First-principles data

crystal & symmetry & functional & remark & result \\
\hline
PdAuIn4 & P4/mmm & LAK & doubtful: it includes the strain energy of another functional's geometry & formation energy -0.3 eV per atom \\
trigonal Sn₂Ge₉Si & P3m1 & r2SCAN meta-GGA & - & lowest optical phonon at the zone centre (negative if imaginary) 36.07 cm⁻¹ \\